Simulation summary

[r²SCAN] Nd6Ti8O25 (P-1): enthalpy of formation = -3.53 eV atom⁻¹
[r²SCAN] In3O3(BO3) (P6_3/m): enthalpy of formation = -1.96 eV atom⁻¹
[r²SCAN] HfMoP (P-62m): enthalpy of formation = -1.03 eV atom⁻¹
[r²SCAN+rVV10] CsRbPdC2 (Pmn2_1): enthalpy of formation = -0.03 eV atom⁻¹
[r²SCAN] LaNi4Cu (P-6m2): enthalpy of formation = -0.22 eV atom⁻¹ [experimental value: LaNi4Cu (P6/mmm): formation enthalpy -34.2 kcal/mol (298 K, aluminum solution calorimetry)]
[DFT-LDA] LiCuAl (Pnma): enthalpy of formation = -0.23 eV atom⁻¹
[r²SCAN] RbBOF2 (Cmc21): enthalpy of formation = -2.96 eV atom⁻¹
[r²SCAN] Li2RhP2 (P4/mbm): enthalpy of formation = -0.86 eV atom⁻¹
[r²SCAN] LiLa2O2(PO4) (P2/c): enthalpy of formation = -3.21 eV atom⁻¹
[r²SCAN] ScBeAsSe (P3m1): enthalpy of formation = -1.17 eV atom⁻¹
[r²SCAN+rVV10] Nb2CCl2 MXene (P-3m1): enthalpy of formation = -1.15 eV atom⁻¹
[r²SCAN+rVV10] MnH3AsO6 (P1): enthalpy of formation = -1.40 eV atom⁻¹
[r²SCAN] Li2ThCd (Fm-3m): enthalpy of formation = 0.05 eV atom⁻¹
[r²SCAN+rVV10] CaLaCo4B4 (P4/mmm): enthalpy of formation = -0.39 eV atom⁻¹
[r²SCAN+rVV10] Tl2SnF6 (P-3m1): enthalpy of formation = -2.49 eV atom⁻¹
[r²SCAN+rVV10] Li4ThGe2 (R-3m): enthalpy of formation = -0.54 eV atom⁻¹